Computed values

Cs2Li3GaO4 (space group Ibam) was studied in r²SCAN, where its Ga quadrupolar coupling magnitude equals 30.1 MHz, its highest Ga NQR frequency equals 15.0 MHz, its principal EFG component Vzz at the O site equals 5.89 ×10²¹ V/m², its η of the EFG at O equals 0.18, its O quadrupolar coupling magnitude equals 3.65 MHz and its highest O NQR frequency equals 1.09 MHz.

Within r²SCAN, Sc2TiZn3 (space group #123) is found to have a Ti quadrupolar coupling magnitude of 5.51 MHz and a highest Ti NQR frequency of 1.10 MHz.

NbPdAuZn (space group #99) was studied in r²SCAN, where its Pd quadrupolar coupling magnitude equals 41.9 MHz, its highest Pd NQR frequency equals 12.6 MHz, its principal EFG component Vzz at the Zn site equals -0.33 ×10²¹ V/m², its η of the EFG at Zn equals 0.00, its Zn quadrupolar coupling magnitude equals 0.965 MHz and its highest Zn NQR frequency equals 0.289 MHz.

K4Ru2OCl10 (potassium μ-oxo-bis(pentachlororuthenate(IV))) (space group #139) was studied in r²SCAN+rVV10, where its O quadrupolar coupling magnitude equals 0.819 MHz and its highest O NQR frequency equals 0.246 MHz.